DFT results

| Crystal | Case | Method | Remark | Result |
|---|---|---|---|---|
| the gas-phase protolysis Al(CH3)3 + CH3CH(CH3)OH → Al(CH3CH(CH3)O)(CH3)2 + CH4 | - | PBE0-D3(BJ)//ωB97X-D3(BJ) | the same calculation in ωB97M-V missed its lab check on activation energies | activation enthalpy at 298 K (from separated reactants, singlet path) -32.3 kJ/mol |
| vapor-phase oxidative addition (OA) step PtCl2(CO) + Si2H6 → Pt(SiH3)2Cl2(CO) | - | PBE0-D3(BJ)//ωB97X-D3(BJ) | the same calculation in ωB97M-V missed its lab check on activation energies | activation enthalpy at 298 K (from separated reactants, singlet path) -82.0 kJ/mol |
| the gas-phase reaction MoOF4 + Si(OCH3)(OSiH3)3 → MoO(OSi(OSiH3)3)F3 + CH3F | second reactant: a molecular model of a methoxy group; surface modeled: silica | ωB97M-V//ωB97X-D3(BJ) | not checked against measurements | activation enthalpy at 298 K (from separated reactants, singlet path) 184.1 kJ/mol |
| gas-phase reaction Sn(OtBu)4 + H2S → Sn(OtBu)3(SH) + tBuOH | - | r2SCAN-D4//PBE0-D3(BJ) | not checked against measurements; the barrier from the reactants' complex may be much higher | activation enthalpy at 298 K (one step, from separated reactants) 12.2 kJ/mol |
| gas-phase reaction BH2F → BF + H2 | - | RPBE//PBE0-D3(BJ) | the same calculation in ωB97M-V missed its lab check on main-group barriers | activation enthalpy at 298 K (one step) 362.2 kJ/mol |
| gas-phase reaction Si(OH)(OtBu)3 → Si(OH)2(OtBu)2 + Me2C=CH2 | - | ωB97M-V//PBE0-D3(BJ) | not checked against measurements | activation enthalpy at 298 K (one step) 230.2 kJ/mol; Gibbs energy of activation at 298 K and 1 bar (one step) 227 kJ/mol; Gibbs energy of activation at 500 K and 1 bar (one step) 225 kJ/mol; Gibbs energy of activation at 700 K and 1 bar (one step) 223 kJ/mol |
| gas-phase reaction Zn(N(CH3)2)(C2H5) → ZnH(N(CH3)2) + C2H4 | - | RPBE//PBE0-D3(BJ) | the same calculation in ωB97M-V missed its lab check on main-group barriers | activation enthalpy at 298 K (one step) 196.2 kJ/mol |
| gas-phase reaction CrO2Cl2 + NH3 → CrO2Cl(NH2) + HCl | - | ωB97M-V//PBE0-D3(BJ) | not checked against measurements; the barrier from the reactants' complex may be much higher | activation enthalpy at 298 K (one step, from separated reactants) 76.3 kJ/mol; Gibbs energy of activation at 298 K and 1 bar (one step, from separated reactants) 118 kJ/mol; Gibbs energy of activation at 500 K and 1 bar (one step, from separated reactants) 147 kJ/mol; Gibbs energy of activation at 700 K and 1 bar (one step, from separated reactants) 176 kJ/mol |
| H + ZnCl$_{2}$ → HCl + ZnCl (abstraction, gas phase) | - | PW6B95-D3(BJ)//ωB97X-D3(BJ) | the same calculation in ωB97M-V missed its lab check on activation energies | activation enthalpy at 298 K (from separated reactants, doublet path) 18.8 kJ/mol |
| vapor-phase conversion of SiH$_{2}$I$_{2}$ and SiH$_{2}$Cl$_{2}$ into SiHClI$_{2}$ and SiH$_{3}$Cl by exchange of ligands | - | PW6B95-D3(BJ)//ωB97X-D3(BJ) | not checked against measurements | activation enthalpy at 298 K (from separated reactants, singlet path) 155.0 kJ/mol |
| the gas-phase abstraction InCl3 + SiH3 → InCl2 + SiH3Cl | - | r2SCAN-D4//ωB97X-D3(BJ) | the same calculation in ωB97M-V missed its lab check on activation energies | activation enthalpy at 298 K (from separated reactants, doublet path) -38.0 kJ/mol |
| the gas-phase reaction MoOF4 + Si(OH)3(Si(OH)3) → MoO(Si(OH)3)F3 + SiF(OH)3 | second reactant: a molecular model of an oxygen vacancy, which is an Si-Si bond; surface modeled: silica | ωB97M-V//ωB97X-D3(BJ) (ωB97X-V for some structures) | not checked against measurements; another of the model's groups binds in the highest saddle, which may lie too low | activation enthalpy at 298 K (from separated reactants, singlet path) 57.6 kJ/mol |